DFT results

Crystal; Space group; Case; Method; Remark; Result
NaAu(SO4)2; P21/c; -; DFT-r2SCAN; -; "single-particle level of the hole polaron measured from the VBM 1.60 eV; hole self-trapping energy 0.57 eV"
MgRuGa2; P2_1/c; -; DFT-r2SCAN; -; E_ads(H) from r2SCAN -0.74 eV
VRu3; P6_3/mmc; (20-21) slab; DFT-r2SCAN; -; E_surf 2.73 J m⁻²
PrCu16Zn7AlGe7S32; Cm; -; B3LYP; 4f moments left out; net magnetic moment μ 0.00 μ_B/atom